| compound | case | theory | Si-O distance (bond to the leaving group) [Å] | magnitude of the imaginary frequency [cm-1] |
|---|---|---|---|---|
| fourth transition state in the aqueous cleavage of the Si-O bond of Si(OH)3-OB(OH)3⁻ (a cluster model of borosilicate glass) by HF with HCl | 3 further explicit waters, etchant at 1 mol/L, its parts already together, associative path; at this point: H transfer | B3LYP-D4/C-PCM | 1.848 | 339 |